Computed values

formula, case, functional, remark, result
gaseous Ge(Me-amd)2, "name: bis(N,N'-dimethylacetamidinato)germanium", G0W0@ωB97X-D3(BJ)//ωB97X-D3(BJ), not checked against measurements, "electron binding energy of occupied level 18, numbered downward from the highest with degenerate levels taken together 20.9 eV; electron binding energy of occupied level 19, numbered downward from the highest with degenerate levels taken together 22.7 eV; electron binding energy of occupied level 20, numbered downward from the highest with degenerate levels taken together 23.5 eV; electron binding energy of occupied level 21, numbered downward from the highest with degenerate levels taken together 26.2 eV; electron binding energy of occupied level 22, numbered downward from the highest with degenerate levels taken together 28.8 eV"
gaseous GeCl3(dmae), name: trichloro(2-dimethylaminoethoxy)germane, G0W0@ωB97X-D3(BJ)//ωB97X-D3(BJ), not checked against measurements, "electron binding energy of occupied level 18, numbered downward from the highest with degenerate levels taken together 20.3 eV; electron binding energy of occupied level 19, numbered downward from the highest with degenerate levels taken together 22.2 eV; electron binding energy of occupied level 20, numbered downward from the highest with degenerate levels taken together 23.9 eV; electron binding energy of occupied level 21, numbered downward from the highest with degenerate levels taken together 24.2 eV; electron binding energy of occupied level 22, numbered downward from the highest with degenerate levels taken together 24.4 eV; electron binding energy of occupied level 23, numbered downward from the highest with degenerate levels taken together 24.7 eV"
gaseous SiH3(OCH2CF3), "name: (2,2,2-trifluoroethoxy)silane", G0W0@ωB97X-D3(BJ)//ωB97X-D3(BJ), not checked against measurements, "electron binding energy of occupied level 18, numbered downward from the highest with degenerate levels taken together 41.3 eV"